Computed values

Mo((CH<sub>3</sub>)<sub>3</sub>CN)2(N(CH<sub>3</sub>)<sub>2</sub>)2* → Mo((CH<sub>3</sub>)<sub>3</sub>CN)(N(CH<sub>3</sub>)<sub>2</sub>)2* + (CH<sub>3</sub>)<sub>3</sub>CN* on Mo(321) at an O precoverage of 7.8 nm⁻², 1.67 nm² of surface per periodic cell
functional: optB88-vdW//rev-vdW-DF2
remark: the same calculation in rev-vdW-DF2 missed its lab check on clean surfaces' barriers
transition-state energy referenced to the vapor-phase reactant: -2.45 eV